First-principles data

With GFN1-xTB (tight binding), we obtain for Ga5AlPAs5 [Pm] a lowest zone-center optical phonon frequency (negative if imaginary) of 45.44 1/cm.

With PBE, we obtain for SrGa3 [Pm-3m] a mass per unit volume of 5.289 g/cm^3, an average nearest-neighbor distance of 3.206 angstrom, a cell length a of 4.533 angstrom and a mean bond length between the Ga site and its 12 nearest neighbours of 3.206 angstrom.

With r2SCAN, we obtain for EuPbS2 [R-3m] (-4.5% biaxial strain in the (0001) plane) a net magnetization of 1.75 Bohr magnetons per atom.

Calculations on ordered Mo0.5W0.5O3 [P4mm, #99] with HSEsol yield a calculated E_g^dir of 1.174 eV.

Calculations on Ta2CrCo5B2 (tantalum chromium cobalt boride) [P4/mbm, #127] with PBE yield an average volume per atom of 11.0 A^3/atom.

With PBE, we obtain for Ta3VS10 (tantalum vanadium sulfide) [Pmm2, #25] (2 GPa) a DOS near E_F (about ±0.4 eV) of 0.449 states/eV per atom.

Calculations on HfZrO4 [P-4m2] (-2.25% biaxial strain in the (001) plane) with PBE yield a cell length a of 3.524 angstrom, a c lattice constant of 5.313 angstrom, a mass per unit volume of 8.396 g/cm^3, an average nearest-neighbor distance of 2.049 angstrom, a shortest center-to-vertex distance in the O coordination polyhedron of 2.043 angstrom and a longest O–X distance (X = first-shell neighbor) of 2.054 angstrom.

With PBE, we obtain for ordered Hf0.5Zr0.5Si2 [F222, #22] an average volume per atom of 16.4 A^3/atom.